DFT results

Q: What does GGA-PBEsol give for tetragonal BaPt2P [I41/amd]?
A: The elastic constant C33 is 221.9 GPa, the elastic constant C44 is 12.31 GPa, the ν_H is 0.395, the longitudinal sound velocity v_l (polycrystalline) is 3.692 km s⁻¹, the v_t (polycrystal) is 1.540 km s⁻¹ and the Debye temperature from elastic constants is 175.8 K.

Task: estimate the GGA-PBEsol result for hexagonal Sc3O [P63/mcm].
Answer: elastic constant C33 192.7 GPa, elastic constant C44 55.31 GPa, ν_H 0.235, longitudinal sound velocity v_l (polycrystalline) 6.720 km s⁻¹, v_t (polycrystal) 3.956 km s⁻¹ and Debye temperature from elastic constants 500.9 K

Q: What does LDA give for rhombohedral Ba2AuO2I [R-3m]?
A: The elastic constant C33 is 72.14 GPa, the elastic constant C44 is 14.57 GPa, the ν_H is 0.367, the longitudinal sound velocity v_l (polycrystalline) is 3.321 km s⁻¹, the v_t (polycrystal) is 1.523 km s⁻¹ and the Debye temperature from elastic constants is 170.2 K.

Task: estimate the r²SCAN result for tetragonal calcium tungsten oxide.
Answer: elastic constant C33 135.6 GPa, elastic constant C44 34.23 GPa, ν_H 0.305, longitudinal sound velocity v_l (polycrystalline) 4.721 km s⁻¹, v_t (polycrystal) 2.501 km s⁻¹ and Debye temperature from elastic constants 353.2 K
As measured, it has a C33 of 127 GPa (tetragonal, single crystal, 298 K), a C44 of 33.609 GPa (single crystal), a Poisson's ratio of 0.293 (tetragonal, 295 K, Hill average of measured adiabatic single-crystal elastic constants), a longitudinal speed of sound of 4.697 km/s (tetragonal, 293 K, Hill average of measured adiabatic single-crystal elastic constants), a transverse speed of sound of 2.472 km/s (tetragonal, 293 K, Hill average of measured adiabatic single-crystal elastic constants) and a Debye temperature of 349.1 K (tetragonal, 293 K, from elastic constants, Hill average of measured adiabatic single-crystal elastic constants).

Task: estimate the GGA-PBEsol result for NbPt6Ga [P4/mmm].
Answer: elastic constant C33 352.5 GPa, elastic constant C44 110.3 GPa, ν_H 0.336, longitudinal sound velocity v_l (polycrystalline) 4.598 km s⁻¹, v_t (polycrystal) 2.287 km s⁻¹ and Debye temperature from elastic constants 309.2 K

Task: estimate the r²SCAN result for tetragonal Mg5RhCu [P4/mmm] (same cell size and shape as Mg5RhAg).
Answer: elastic constant C33 65.94 GPa, elastic constant C44 32.84 GPa, ν_H 0.289, longitudinal sound velocity v_l (polycrystalline) 4.940 km s⁻¹, v_t (polycrystal) 2.693 km s⁻¹ and Debye temperature from elastic constants 331.4 K

Task: estimate the HSE result for NiAgAu2In2 [P3m1].
Answer: elastic constant C33 126.1 GPa, elastic constant C44 21.49 GPa, ν_H 0.398, longitudinal sound velocity v_l (polycrystalline) 3.244 km s⁻¹, v_t (polycrystal) 1.337 km s⁻¹ and Debye temperature from elastic constants 172.6 K

Q: What does HSE06+D3(BJ) give for tetragonal Ti2SiAsTe2 [P-4m2]?
A: The elastic constant C33 is 66.18 GPa, the elastic constant C44 is 48.71 GPa and the ν_H is 0.201.

Task: estimate the r²SCAN result for trigonal B6P3AsSb2 [P3m1].
Answer: elastic constant C33 348.0 GPa, elastic constant C44 113.8 GPa, ν_H 0.147, Vickers hardness (empirical model) 18.93 GPa, longitudinal sound velocity v_l (polycrystalline) 8.060 km s⁻¹ and v_t (polycrystal) 5.183 km s⁻¹

Task: estimate the vdW-DF3-opt2 result for tetragonal TlPb2F5 [I4/mmm] (same cell size and shape as CsPb2F5).
Answer: elastic constant C33 22.41 GPa, elastic constant C44 3.52 GPa and ν_H 0.307

Q: What does GFN1-xTB (tight binding) give for tetragonal Cu2ZnCl4 [I-42m]?
A: The elastic constant C33 is 34.85 GPa, the elastic constant C44 is 9.73 GPa, the ν_H is 0.352, the longitudinal sound velocity v_l (polycrystalline) is 3.014 km s⁻¹, the v_t (polycrystal) is 1.441 km s⁻¹ and the Debye temperature from elastic constants is 168.3 K.

Task: estimate the GGA-PBEsol result for trigonal Sb2AlNAs2 [P-3m1].
Answer: elastic constant C33 147.2 GPa, elastic constant C44 38.96 GPa, ν_H 0.342, longitudinal sound velocity v_l (polycrystalline) 4.768 km s⁻¹, v_t (polycrystal) 2.337 km s⁻¹ and Debye temperature from elastic constants 294.4 K

Task: estimate the GGA-PBEsol result for trigonal Rh2Cd3 [P-3m1].
Answer: elastic constant C33 240.2 GPa, elastic constant C44 33.37 GPa, ν_H 0.352, longitudinal sound velocity v_l (polycrystalline) 4.179 km s⁻¹, v_t (polycrystal) 1.998 km s⁻¹ and Debye temperature from elastic constants 252.8 K

Task: estimate the GGA-PBEsol result for CsSnBiBr6 [P312].
Answer: elastic constant C33 7.92 GPa, elastic constant C44 4.49 GPa, ν_H 0.386, longitudinal sound velocity v_l (polycrystalline) 1.765 km s⁻¹, v_t (polycrystal) 0.762 km s⁻¹ and Debye temperature from elastic constants 73.29 K

Q: What does r²SCAN give for TiTa2Al2 [P4/mbm] (on the lattice of TiMo2Al2)?
A: The elastic constant C33 is 306.2 GPa, the elastic constant C44 is 181.7 GPa, the ν_H is 0.249, the longitudinal sound velocity v_l (polycrystalline) is 6.325 km s⁻¹, the v_t (polycrystal) is 3.657 km s⁻¹ and the Debye temperature from elastic constants is 485.1 K.

Q: What does HSE12 give for hexagonal NbRuCo [P63/mmc]?
A: The elastic constant C33 is 483.1 GPa, the elastic constant C44 is 109.4 GPa, the ν_H is 0.295, the longitudinal sound velocity v_l (polycrystalline) is 6.660 km s⁻¹, the v_t (polycrystal) is 3.592 km s⁻¹ and the Debye temperature from elastic constants is 503.7 K.

Task: estimate the rev-vdW-DF2 result for hexagonal WHfS4 [P-6m2].
Answer: elastic constant C33 49.09 GPa, elastic constant C44 8.99 GPa and ν_H 0.281

Q: What does LDA give for tetragonal BaPbTe2 [P4/mmm]?
A: The elastic constant C33 is 99.91 GPa, the elastic constant C44 is 8.30 GPa, the ν_H is 0.292, the longitudinal sound velocity v_l (polycrystalline) is 3.128 km s⁻¹, the v_t (polycrystal) is 1.697 km s⁻¹ and the Debye temperature from elastic constants is 169.5 K.

Q: What does HSE give for tetragonal WCu2Zn [P4/mmm]?
A: The elastic constant C33 is 195.9 GPa, the elastic constant C44 is 116.4 GPa, the ν_H is 0.303, the longitudinal sound velocity v_l (polycrystalline) is 4.762 km s⁻¹, the v_t (polycrystal) is 2.530 km s⁻¹ and the Debye temperature from elastic constants is 355.2 K.

Task: estimate the GGA-PBEsol result for tetragonal CsNa2NbSe4 [I-42m].
Answer: elastic constant C33 24.35 GPa, elastic constant C44 4.13 GPa, ν_H 0.364, longitudinal sound velocity v_l (polycrystalline) 2.653 km s⁻¹, v_t (polycrystal) 1.228 km s⁻¹ and Debye temperature from elastic constants 129.3 K

Q: What does r²SCAN give for tetragonal Zr4MoGa [P4/mcc]?
A: The elastic constant C33 is 163.2 GPa, the elastic constant C44 is 45.39 GPa, the ν_H is 0.365, the longitudinal sound velocity v_l (polycrystalline) is 4.808 km s⁻¹, the v_t (polycrystal) is 2.219 km s⁻¹ and the Debye temperature from elastic constants is 271.1 K.

Task: estimate the HSE result for rhombohedral MgSnH6 [R-3].
Answer: elastic constant C33 63.92 GPa, elastic constant C44 30.92 GPa, longitudinal sound velocity v_l (polycrystalline) 4.177 km s⁻¹, v_t (polycrystal) 2.882 km s⁻¹ and Debye temperature from elastic constants 420.8 K

Task: estimate the r²SCAN result for tetragonal K2MgCl2I2 [I4/mmm] (P = 1.5 GPa).
Answer: elastic constant C33 47.32 GPa, elastic constant C44 8.07 GPa, ν_H 0.294, longitudinal sound velocity v_l (polycrystalline) 3.692 km s⁻¹, v_t (polycrystal) 1.994 km s⁻¹ and Debye temperature from elastic constants 213.3 K

Q: What does r²SCAN+rVV10 give for Ti5Se6Te4 [P-3m1]?
A: The elastic constant C33 is 37.41 GPa, the elastic constant C44 is 12.43 GPa and the ν_H is 0.234.

Q: What does r²SCAN give for tetragonal MgPd5Cd2 [I4/mmm]?
A: The elastic constant C33 is 147.7 GPa, the elastic constant C44 is 82.35 GPa, the ν_H is 0.365, the longitudinal sound velocity v_l (polycrystalline) is 4.319 km s⁻¹, the v_t (polycrystal) is 1.993 km s⁻¹ and the Debye temperature from elastic constants is 264.9 K.

Task: estimate the GGA-PBEsol result for tetragonal TaNi2Al5 [I4/mmm] (P = 6 GPa).
Answer: elastic constant C33 265.8 GPa, elastic constant C44 125.9 GPa, ν_H 0.257, longitudinal sound velocity v_l (polycrystalline) 6.742 km s⁻¹, v_t (polycrystal) 3.857 km s⁻¹ and Debye temperature from elastic constants 539.9 K

Q: What does r²SCAN+rVV10 give for Ni2Ga2Se5 [P-3m1]?
A: The elastic constant C33 is 59.32 GPa, the elastic constant C44 is 13.17 GPa and the ν_H is 0.276.

Task: estimate the BEEF-vdW result for trigonal RuCu2Al3 [P-3m1].
Answer: elastic constant C33 267.5 GPa, elastic constant C44 48.42 GPa, ν_H 0.311, longitudinal sound velocity v_l (polycrystalline) 5.951 km s⁻¹, v_t (polycrystal) 3.117 km s⁻¹ and Debye temperature from elastic constants 436.1 K

Task: estimate the HSE result for hexagonal Ba2AuNiSb2 [P-6m2].
Answer: elastic constant C33 72.47 GPa, elastic constant C44 24.92 GPa, ν_H 0.304, longitudinal sound velocity v_l (polycrystalline) 3.402 km s⁻¹, v_t (polycrystal) 1.806 km s⁻¹ and Debye temperature from elastic constants 193.6 K

Q: What does r²SCAN give for HfSe [P63/mmc]?
A: The elastic constant C33 is 259.3 GPa, the elastic constant C44 is 139.1 GPa, the ν_H is 0.234, the longitudinal sound velocity v_l (polycrystalline) is 4.763 km s⁻¹, the v_t (polycrystal) is 2.806 km s⁻¹ and the Debye temperature from elastic constants is 346.3 K.

Task: estimate the HSE result for YPt2Al [P63/mmc].
Answer: elastic constant C33 189.2 GPa, elastic constant C44 55.90 GPa, ν_H 0.350, longitudinal sound velocity v_l (polycrystalline) 4.164 km s⁻¹, v_t (polycrystal) 2.001 km s⁻¹ and Debye temperature from elastic constants 253.0 K

Task: estimate the GGA-PBEsol result for rhombohedral Nb7Ni [R-3m].
Answer: elastic constant C33 257.3 GPa, elastic constant C44 57.67 GPa, ν_H 0.369, longitudinal sound velocity v_l (polycrystalline) 5.388 km s⁻¹, v_t (polycrystal) 2.458 km s⁻¹ and Debye temperature from elastic constants 322.9 K